According to HSE06, GaAsS4 in I-4 (on the lattice of InAsS4) has a calculated smallest direct gap of 3.375 eV, a shear modulus (Hill average) of 12.74 GPa, a Young's modulus (Hill average) of 29.30 GPa, an elastic constant C11 of 28.98 GPa, an elastic constant C12 of -3.39 GPa and an elastic constant C13 of 12.55 GPa.

According to HSE06, CuC₄N₆ in P4₂/mnm, no. 136 (keeping the MnC₄N₆ lattice) has a calculated band gap of 3.42 eV.

According to LDA, Co₂ZrSi₂ in I4/mmm, no. 139 (-2% uniaxial deformation along [100]) has a density of states within about 0.2 eV of the Fermi level of 0.512 states/eV per atom.

According to r2SCAN+D3(BJ), Sb in R-3m has a density of states within about 0.2 eV of the Fermi level of 0.173 states/eV per atom.